1. NaTiF4 (Pbcn): r2SCAN+U field gradient Vzz (Na) 1.25 ×10²¹ V/m², field gradient's asymmetry (Na) 0.60, quadrupole coupling size (Na) 3.14 MHz, highest NQR line (Na) 1.66 MHz, field gradient Vzz (Ti) 2.67 ×10²¹ V/m², field gradient's asymmetry (Ti) 0.00
2. BeMgTe2 (No. 31): r2SCAN+rVV10 field gradient Vzz (Mg) -0.27 ×10²¹ V/m², field gradient's asymmetry (Mg) 0.24, quadrupole coupling size (Mg) 1.29 MHz, highest NQR line (Mg) 0.383 MHz, field gradient Vzz (Be) -0.063 ×10²¹ V/m², field gradient's asymmetry (Be) 0.00
3. Ir3Ru2Y2B4 (No. 69): DFT (r2SCAN) field gradient Vzz (Y) -7.62 ×10²¹ V/m², field gradient's asymmetry (Y) 0.84, field gradient Vzz (Ru) 5.95 ×10²¹ V/m², field gradient's asymmetry (Ru) 0.58, quadrupole coupling size (Ru) 66.2 MHz, highest NQR line (Ru) 18.8 MHz
4. MgCu2Au2 (C2/m): DFT (r2SCAN) field gradient Vzz (Mg) 1.00 ×10²¹ V/m², field gradient's asymmetry (Mg) 0.11, quadrupole coupling size (Mg) 4.81 MHz, highest NQR line (Mg) 1.44 MHz, field gradient Vzz (Cu) -0.95 ×10²¹ V/m², field gradient's asymmetry (Cu) 0.85
5. Mn2ScYSi2C (No. 8): DFT (r2SCAN) field gradient Vzz (C) -2.32 ×10²¹ V/m², field gradient's asymmetry (C) 0.26
6. BiInCo2Nb2 (No. 122): DFT (r2SCAN) field gradient Vzz (Nb) -3.08 ×10²¹ V/m², field gradient's asymmetry (Nb) 0.98, quadrupole coupling size (Nb) 23.8 MHz, highest NQR line (Nb) 3.64 MHz, field gradient Vzz (Co) 2.57 ×10²¹ V/m², field gradient's asymmetry (Co) 0.93
7. C12H14FeN2O2S2 (No. 2): r2SCAN+rVV10 field gradient Vzz (Fe) 4.32 ×10²¹ V/m², field gradient's asymmetry (Fe) 0.24
8. SnCsBO3 (No. 198): DFT (r2SCAN) field gradient Vzz (Cs) 6.72 ×10²¹ V/m², field gradient's asymmetry (Cs) 0.00, quadrupole coupling size (Cs) 0.557 MHz, highest NQR line (Cs) 0.119 MHz, field gradient Vzz (Sn) -26.2 ×10²¹ V/m², field gradient's asymmetry (Sn) 0.00
9. Ag5Mg4Sc (No. 123): DFT (r2SCAN) field gradient Vzz (Sc) -0.45 ×10²¹ V/m², field gradient's asymmetry (Sc) 0.00, quadrupole coupling size (Sc) 2.37 MHz, highest NQR line (Sc) 0.509 MHz
10. IrMnBiO6 (No. 102): r2SCAN+U field gradient Vzz (Bi) 21.7 ×10²¹ V/m², field gradient's asymmetry (Bi) 0.50, quadrupole coupling size (Bi) 222 MHz, highest NQR line (Bi) 36.2 MHz, field gradient Vzz (Mn) -1.44 ×10²¹ V/m², field gradient's asymmetry (Mn) 0.74
11. Na2NiVS4 (P-1): DFT (r2SCAN) field gradient Vzz (Ni) -15.1 ×10²¹ V/m², field gradient's asymmetry (Ni) 0.29, quadrupole coupling size (Ni) 59.1 MHz, highest NQR line (Ni) 30.0 MHz, field gradient Vzz (V) -3.07 ×10²¹ V/m², field gradient's asymmetry (V) 0.93
12. MoTaAgO6 (No. 163): DFT (r2SCAN) field gradient Vzz (Ag) 1.37 ×10²¹ V/m², field gradient's asymmetry (Ag) 0.00, field gradient Vzz (Ta) 3.92 ×10²¹ V/m², field gradient's asymmetry (Ta) 0.00, quadrupole coupling size (Ta) 301 MHz, highest NQR line (Ta) 64.4 MHz